Simulation summary

Compound & Symmetry & Case & Theory & Remark & Result \\
\hline
hexagonal Zr$_{5}$Sn$_{3}$Si & P6$_{3}$/mcm, no. 193 & neutral silicon antisite on the tin site (SiSn), 36-atom simulation cell, with respect to the elemental phases & LDA & doubtful: it includes the strain energy of another functional's geometry & E$_{form}$ 0.18 eV \\
K2Mo3As3 & P-6m2 & P substituting for As (site 1 of 2), 1 in 12 & HSE06 & - & density of electronic states g(E) within roughly 0.4 eV on either side of the Fermi level 0.307 states/eV per atom \\
CuInSn & F-43m & (110) surface, 8.9 Å film & r2SCAN & - & ⟨d$_{NN}$⟩ 2.692 Å; geometric slab thickness excluding atomic radii 6.988 Å; shortest interatomic distance 2.628 Å \\
cubic SrSiO$_{3}$ & Pm$\bar{3}$m, no. 221 & hydrogen substituting for oxygen (HO), sublattice concentration 1/24 & r2SCAN & - & total magnetic moment per cell 1 μB; maximum local spin moment 0.161 μB \\
monoclinic Sr$_{5}$Ga$_{2}$ (100) surface & C2/c, no. 15 & 9.0 Å thick & PBEsol & - & surface formation energy 0.48 J/m^2 \\
tetragonal AgSn$_{4}$ & P4/nbm, no. 125 & - & r2SCAN & - & V/N 25.9 Å3/atom \\
Ti2RuB2 & P4/mbm & - & LDA & doubtful: it includes the strain energy of another functional's geometry & enthalpy of formation -0.92 eV atom⁻¹ \\
TiCu3 & P63/mmc & Mn substituting for Cu, 1 in 18 & HISS & - & density of electronic states g(E) within roughly 0.4 eV on either side of the Fermi level 0.513 states/eV per atom \\